DFT results

C-doped monoclinic HfO$_2$ (P21/c) with C on 1.56% of anion sites and charge-compensating vacancies on 1.56% of O sites, stress-free, Hf32CO62 cell | r2SCAN+rVV10 | lattice parameter β of the monoclinic cell: 99.5 ° | unit-cell volume per cation site: 34.43 Å³
monoclinic (P21/c) HfO2 with Si on 6.25% of the cation sites and Ti on 6.25% of the cation sites, stress-free, one quasi-random Hf28Si2Ti2O64 cell | r2SCAN+rVV10 (remark: a more distorted form of the stress-free monoclinic phase is lower) | lattice parameter β of the monoclinic cell: 98.8 ° | unit-cell volume per cation site: 33.69 Å³
(Sr, Nb) co-doped monoclinic Hf$_{0.5}$Zr$_{0.5}$O$_2$ (P21/c) with 6.25% Sr and 12.5% Nb on the cation sites, stress-free, one quasi-random Hf13Zr13Nb4Sr2O64 cell | r2SCAN+rVV10 | lattice parameter β of the monoclinic cell: 98.9 ° | unit-cell volume per cation site: 34.87 Å³